{"compound": "monoclinic HfO2", "space_group": "P21/c", "system": "Mo on Hf's site, net spin 0 μB at charge +2 and 1 μB at charge +1", "method": "r²SCAN", "remark": "this method missed its lab check", "trap level Et − Ev (+2/+1) [eV]": 1.43, "trap depth Ec − Et (+2/+1) [eV]": 3.16}
{"compound": "ZnGaInO4", "space_group": "P2/m, monoclinic", "system": "Tc-for-Ga substitution, with its cations ordered, in its lowest form at each charge", "method": "HSE", "remark": "not checked against measurements", "trap level Et − Ev (+2/+1) [eV]": 2.08, "linear pressure coefficient of ε(+2/+1) − E_VBM [meV/GPa]": -16, "shift per unit pressure of the (+2/+1) trap depth measured from the conduction band edge, EC − ET [meV/GPa]": 39}
{"compound": "zinc-blende SiC", "system": "Mg-for-C substitution", "method": "HSE", "trap level Et − Ev (+4/+3) [eV]": 0.75, "trap depth Ec − Et (+4/+3) [eV]": 1.47, "trap level Et − Ev (+1/0) [eV]": 1.83, "trap depth Ec − Et (+1/0) [eV]": 0.40}
{"compound": "Si", "system": "complex formed by the O interstitial and a monovacancy, in its lowest form at each charge", "method": "DD-r²SCAN", "trap level Et − Ev (0/-1) [eV]": 0.82, "linear pressure coefficient of ε(0/-1) − E_VBM [meV/GPa]": 19, "shift per unit pressure of the (0/-1) trap depth measured from the conduction band edge, EC − ET [meV/GPa]": -36}
{"compound": "In_S point defect in suspended monolayer 2H-MoS2", "method": "r²SCAN+rVV10", "remark": "such values missed their lab check", "trap level Et − Ev (+1/0) [eV]": 0.51, "trap depth Ec − Et (+1/0) [eV]": 1.25, "ε(+1/0) vs. vacuum [eV]": -5.65, "trap level Et − Ev (0/-1) [eV]": 1.51, "trap depth Ec − Et (0/-1) [eV]": 0.25, "ε(0/-1) vs. vacuum [eV]": -4.65}
{"compound": "Ni on Te's site in free-standing monolayer 2H-MoTe2", "method": "HSE", "remark": "such values missed their lab check", "trap level Et − Ev (+1/0) [eV]": 0.26, "trap depth Ec − Et (+1/0) [eV]": 1.31, "ε(+1/0) vs. vacuum [eV]": -4.96, "trap level Et − Ev (0/-1) [eV]": 1.07, "trap depth Ec − Et (0/-1) [eV]": 0.50, "ε(0/-1) vs. vacuum [eV]": -4.15}
{"compound": "2H-WSe2", "space_group": "P6_3/mmc, hexagonal", "system": "Rh-for-W substitution", "method": "G0W0@r²SCAN + r²SCAN+rVV10 relaxation energies", "remark": "less sure for a partly filled d or f shell; not converged with the cell's size; not checked against measurements", "trap level Et − Ev (+1/0) [eV]": 0.49, "trap level Et − Ev (0/-1) [eV]": 0.82}
{"compound": "β-Si3N4", "system": "complex formed by the O interstitial and an Al-for-Si substitution, in its lowest form at each charge", "method": "DD-r²SCAN", "remark": "not checked against measurements", "trap level Et − Ev (0/-1) [eV]": 1.17, "linear pressure coefficient of ε(0/-1) − E_VBM [meV/GPa]": -1, "shift per unit pressure of the (0/-1) trap depth measured from the conduction band edge, EC − ET [meV/GPa]": 15}